Calculated properties

According to rev-vdW-DF2, the band of the symmetric C-H stretch of CH3 bonded to C (one mode per cell) at the reacting site before the step Et* + H* → C2H6 (earlier: C2H6 dissociates at a bond to H) on clean Ru(0001) (simulation cell of 1.0 nm²) (remark: not checked against measurements) has a per-cell infrared absorption intensity for light polarized normal to the surface of 14 km/mol. According to PBEsol on rescaled r²SCAN geometries, the interstitial-substitutional H-O pair, with O replacing Ir and displaced from the ideal lattice site, in cubic Ir (space group Fm-3m) (108-site cell, pair separation 2.38 Å, no common host neighbours, H with 3 and O with 3 Ir neighbours) (remark: not checked against measurements; may include binding to the vacancy beside O) has a binding energy of the complex (positive if association is favoured) of 0.918 eV. According to PBEsol + a Boltzmann-Landauer line model, a polycrystalline CsCl-type IrAl interconnect with a 1 nm non-conducting liner (trench AR 2, 295 K, non-specular walls, grains one line-width long) (remark: not checked against measurements; some of the line model's inputs missed their lab checks; the grain boundaries' resistance may not be converged) has a R/L at 8 nm trench width of 17500 Ω/μm, a R/L at 10 nm trench width of 7910 Ω/μm, a R/L at 15 nm trench width of 2030 Ω/μm, a R/L at 20 nm trench width of 806 Ω/μm, a R/L at 50 nm trench width of 50.1 Ω/μm and a R/L at 12 nm trench width of 4240 Ω/μm. According to harmonic transition-state theory on optB88-vdW//rev-vdW-DF2, the surface dissociation step COH* + * → CO* + H* on Ni/Si-terminated NiSi(111) (remark: the same calculation in rev-vdW-DF2 missed its lab check on barriers) has a log10(kf/s⁻¹) at 200 °C of 8.6, a log10(kf/s⁻¹) at 300 °C of 9.2, a log10(kf/s⁻¹) at 400 °C of 9.6 and a log10 of the reverse rate constant in s⁻¹ at 300 °C, per site at unit coverages of -0.5. At the r²SCAN+rVV10 level, a gain peak (mostly the C-F stretch of CF bonded to C and two F) in the infrared difference spectrum (after less before, reacting groups only, field normal to the surface, 20 cm-1 line width) of the step OH* + CF3COOH → O2CCF3* + H2O on hydroxylated monoclinic HfO2(-111), with 2.3 terminal OH and 2.3 bridging OH per nm² (1.3 nm² cell) (remark: such values missed their lab check in r2SCAN+rVV10; the product may have lower forms) shows a ν̃_harm of 1202 cm-1. According to ωB97X-D3(BJ), gaseous HfCp(NMe2)3⁺ (doublet, cation of: (cyclopentadienyl)tris(dimethylamido)hafnium) has a shortest Hf–C bond length (central atom to ligand) of 2.463 Å, a largest Hf–C separation between centre and ligand of 2.527 Å, a shortest Hf–N bond length (central atom to ligand) of 2.004 Å, a largest Hf–N separation between centre and ligand of 2.252 Å, a smallest Cp–Hf–N bond angle of 107 deg and a greatest angle between the Hf–Cp and Hf–N vectors of 121 deg. At the DD-r²SCAN level, Ga-site Rh in wurtzite GaN (space group P63mc) (ground-state structure at each charge state q) (remark: not checked against measurements) shows a V_rel (q = 0) of 4.2 Å^3, a biaxial strain coefficient of the formation energy, (001) plane, tensile strain positive, charge state q = 0 of -159 meV/% and a formation energy change per unit tensile strain under [100] uniaxial stress, defect charge 0 of -54 meV/%. According to B2GP-PLYP-D3(BJ)//ωB97X-D3(BJ), the reaction SbOF(g) + e⁻ → SbO(g) + F⁻(g) (remark: not checked against measurements) has a thermodynamic threshold (T = 0 K) of 1.26 eV. At the RPBE//rev-vdW-DF2 level, N(CH3)3 transfer from adsorbed Al(N(CH3)3) to the Co(0001) surface leaving a bare Al adatom shows an intrinsic activation energy of the surface step, from the adsorbed reactant of 1.02 eV. At the r2SCAN meta-GGA level, interstitial Ir in a-SiCN:H with 39 at.% H (q = 0, average of the lowest-energy sites of the cells) (remark: the glass is a bond-switching model) shows a Bader charge of Ir of -0.71 e and a total spin moment M_tot of 1 μ_B. According to r²SCAN-D4//ωB97X-D3(BJ), the gas-phase ion-pair dissociation e⁻ + RhI4 → RhI3⁺ (rearranged) + I⁻ + e⁻ (remark: not checked against measurements; a ground state's spin is unsure) has a thermodynamic threshold (T = 0 K) of 7.64 eV. According to B2GP-PLYP-D3(BJ)//ωB97X-D3(BJ), the gas-phase ion-pair formation e⁻ + Al(OMe)3 → Al(OMe)2⁺ + OCH3⁻ + e⁻ (remark: not checked against measurements) has a thermodynamic threshold (T = 0 K) of 10.15 eV. At the r²SCAN+rVV10 level, polar orthorhombic (Pca21) Hf0.5Zr0.5O2 with Sc on 6.25% of the cation sites and compensating vacancies on 1.56% of the O sites ((001) film, +2% biaxial strain, Hf15Zr15Sc2O63 SQS cell, homogeneous polarization switching via Pbcm with O crossing the cation planes) shows a volume per cation at the transition state of 33.44 Å^3 and a theoretical VBM–CBM gap (at the transition state) of 3.63 eV. According to PBEsol + transition-state theory with r²SCAN vibrations, V_Al-V_Ta divacancy in tetragonal Al3Ta (space group I4/mmm) (TiAl3 prototype, Pearson symbol tI8) (remark: the same calculation in r2SCAN missed its lab check on diffusion in compounds; a lower path may exist) has a log10 of the defect diffusivity in the basal plane in cm²/s at 300 °C of -22.2. At the ωB97M-V//ωB97X-D3(BJ) level, the gas-phase ion-pair formation e⁻ + ZnCl(iPr-amd) → ZnCl⁻ + iPr-amd⁺ (rearranged) + e⁻ (iPr-amd: N,N'-diisopropylacetamidinato) (remark: not checked against measurements) shows a thermodynamic threshold (T = 0 K) of 7.15 eV. According to HSE06 + Boltzmann transport with a constant relaxation time, cubic Al (space group Fm-3m) (structure optimized with r2SCAN) (remark: the same calculation in r2SCAN missed its lab check on Hall coefficients for a constant mean free path) has an ordinary low-field Hall coefficient RH at 295 K (negative for electrons) of -0.052 ×10⁻¹⁰ m³/C. At the HISS level, a Ga vacancy with added 2 H near the interface of amorphous SiO2 on amorphous InGaZnO4 (model 2) (2.4 Å from interface 1 on the amorphous InGaZnO4 side) (remark: one site in one model; the defect moves or rebonds away from this site; includes a wider rearrangement of the stack; the same calculation in HSE06 missed its lab check) shows a thermodynamic transition level ε(+3/+1) relative to the valence band maximum of amorphous InGaZnO4 of 1.69 eV and a thermodynamic transition level ε(+1/-1) relative to the valence band maximum of amorphous InGaZnO4 of 1.79 eV. At the r²SCAN+rVV10 level, monoclinic Hf0.5Zr0.5O2, space group P21/c, with C substituted on 3.12% of the cation sublattice (unstressed, disorder represented by a single Zr16Hf15CO64 quasirandom cell) shows a direction-averaged clamped-strain static permittivity of 17.8, a lowest principal static κ at fixed strain of 15.1, an intermediate principal value of the clamped static dielectric tensor of 18.6 and a highest principal component of the static clamped-strain permittivity of 19.6. At the ωB97M-V//ωB97X-D3(BJ) level, the dissociation of rearranged TiHCl3⁺ into TiCl3 and H⁺ in the gas phase (remark: not checked against measurements; unsure, as CCSD(T) disagrees) shows a dissociation energy (T = 0 K) of 6.53 eV. According to HSE06 on r²SCAN geometries, an O atom (bonded to 2 In and 1 Zn; 3.02 Å from the defect) at an O vacancy holding two H (charge 0; as two H on metals; the missing O was bonded to 3 In; nearest metals In at 1.7 Å, In at 2.3 Å, In at 2.3 Å, In at 3.1 Å and In at 3.6 Å) in amorphous 10:1:1 indium-gallium-zinc oxide (remark: such values missed their lab check; a learned potential made the glass) has a ¹⁷O quadrupole coupling constant (C_Q) of 4.93 MHz. At the PBE0-D3(BJ)/SMD//B3LYP-D4 with no outer waters level, the aqueous equilibrium [VO2(OH)2]⁻ + C2H5NO2 ⇌ [VO2(C2H4NO2)(OH)]⁻ + H2O (ligand, in any protonation state: glycinate) (remark: not checked against measurements, and ωB97M-V/SMD's mean absolute error on binding constants is 8.1 log units) shows a common logarithm of the reaction equilibrium constant at 25 °C of 0.2. According to HSE06 hybrid DFT, an In atom (bonded to 5 O at 2.01 to 2.35 Å; 6.2 Å into the amorphous InGa3Zn2O8 from the interface) in a stack of a-Al2O3 on a-InGa3Zn2O8 (remark: one small model of the interface) has an IAO atomic charge of indium in the electronic ground state of 1.18 e. According to rev-vdW-DF2//r²SCAN+rVV10, the reaction [C2F3O2]* + Ru(tmm)(CO)3 → [C2F3O2]Ru(tmm)(CO)2* + CO (Ru(tmm)(CO)3 = tricarbonyl(trimethylenemethane)ruthenium) at a full inhibitor layer of CF3COOH (bound by CF3COOH + NH2* → C2O2F3* + NH3; 3.4 per nm²), less one molecule per cell, on amorphous Si3N4 with 4.3 NH2 and 4.3 NH per 100 Å² of surface (supercell area of 1.16 nm²) (remark: not checked against measurements; its edge-sharing tetrahedra may be unusually reactive; one patch of a glass that a learned potential made; the separated products may be too high; the slab has a lower form) has an E(separated products) − E(separated reactants) of 1.12 eV. At the detailed balance with unit sticking on r²SCAN+rVV10//rev-vdW-DF2 level, the HCN/HfSi(210) adsorption system (Si-terminated surface, crystal axes chosen so that b < c < a) (remark: the same calculation in rev-vdW-DF2 missed its lab check on binding energies) shows a log10(k_des/s⁻¹) at 200 °C of -3.2, a log10(k_des/s⁻¹) at 300 °C of 0.4 and a log10(k_des/s⁻¹) at 400 °C of 2.8.